Computed values

Formula & Symmetry & System & Functional & Remark & Result \\
\hline
diamond cubic Si & Fd-3m & Au on Si's site next to interstitial H, charge 0, spin 1, about Cs symmetry, nucleus: Si with 4 Si at 2.35 to 2.36 Å, 3.77 Å from the atom with the most spin, mean of 2 alike & HSE06 & the ground state is unsure & net spin within the atom's Voronoi cell 0.039 electrons; atomic s spin population ρs (PAW sphere) 0.002 electrons; PAW-sphere p spin population of the atom 0.013 electrons; d-projected spin magnetization within the atom's PAW sphere 0.002 electrons \\
4H-CSi & - & carbon vacancy adjacent to titanium incorporated on the silicon sublattice, 4H polytype, charge -1, spin 1/2, on the hexagonal site of C and the quasi-cubic site of Si, about Cs symmetry, nucleus: Si with 4 C at 1.88 to 1.89 Å, 5.18 Å from the atom with the most spin, mean of 2 alike & PBEsol on HSE06 geometries & - & net spin within the atom's Voronoi cell 0.020 electrons \\
beta-N4Si3 & P63/m & antisite silicon on the nitrogen sublattice, charge +2, spin 1/2, on the N site with 3 Si at a mean 1.73 Å, about C1 symmetry, nucleus: Si with 3 N at 1.68 to 1.70 Å and 1 Si at 2.33 Å, 2.33 Å from the atom with the most spin & HSE06 & - & net spin within the atom's Voronoi cell 0.160 electrons; atomic s spin population ρs (PAW sphere) 0.009 electrons; PAW-sphere p spin population of the atom 0.047 electrons; d-projected spin magnetization within the atom's PAW sphere 0.030 electrons \\
baddeleyite-type HfO2 & - & copper in an interstitial position, charge 0, spin 1/2, about C1 symmetry, nucleus: Hf with 7 O at 2.05 to 2.24 Å, 4.83 Å from the atom with the most spin & DD-PBE0 on HSE06 geometries & this charge is never the stable one & net spin within the atom's Voronoi cell 0.012 electrons \\
alpha-quartz O2Si & - & fluorine incorporated on the oxygen sublattice adjacent to fluorine incorporated on the oxygen sublattice, charge +1, spin 1/2, about C1 symmetry, nucleus: Si with 2 O at 1.58 Å and 2 F at 1.59 to 1.86 Å, 2.84 Å from the atom with the most spin & PBEsol on HSE06 geometries & this charge is never the stable one & net spin within the atom's Voronoi cell 0.201 electrons \\